Computed values

pristine InP (110) facet, surface In atom (bonded to 3 P, and to Ru of the adsorbate; 0.2 Å below the adsorbate-free surface's top heavy atom) beside reacted RuO4 (split into O3Ru (on In and P) and O (on In and P)), adsorbed at a surface density of 0.68 × 10¹⁴ per cm² by HSE06 ΔSCF on r2SCAN+rVV10 geometries (remark: its lab check passed, but had no case like this; other products may be lower) → EB(In 3d5/2) − EB(substrate In 3d5/2) -0.41 eV
α-cristobalite SiO2(101) slab with single (Q3) silanols at a coverage of 4.9 nm⁻², In atom (bonded to 3 Br, and to O of the surface) of intact adsorbed InBr3, adsorbed at a surface density of 0.61 × 10¹⁴ per cm² by PBEsol ΔSCF on r2SCAN+rVV10 geometries (remark: not checked against measurements) → In 3d5/2 BE shift from In with 3 bonded Br neighbors in InBr3 vapor -1.28 eV
fluorinated (111) surface of cubic bixbyite In2O3 with 3.4 bridging F atoms per nm², surface In atom (bonded to 5 O, and to O of the adsorbate; 1.5 Å below the adsorbate-free surface's top heavy atom; one of 2 alike) beside reacted HCOOH (split into CHO2 (on In) and H (on O)), adsorbed at a surface density of 0.56 × 10¹⁴ per cm² by HSE06 ΔSCF on r2SCAN+rVV10 geometries (remark: its lab check passed, but had no case like this; other products may be lower) → EB(In 3d5/2) − EB(substrate In 3d5/2) 0.38 eV
pristine In0.5Ga0.5As (110) facet, surface In atom (bonded to 3 As, and to Cl of the adsorbate; 0.3 Å below the adsorbate-free surface's top heavy atom) beside reacted Cl2 (split into Cl (on In) and Cl (on As)), adsorbed at a surface density of 0.69 × 10¹⁴ per cm² by PBEsol ΔSCF on r2SCAN+rVV10 geometries (remark: its lab check passed, but had no case like this; the alloy is an ordered stand-in; other products may be lower) → EB(In 3d5/2) − EB(substrate In 3d5/2) 0.12 eV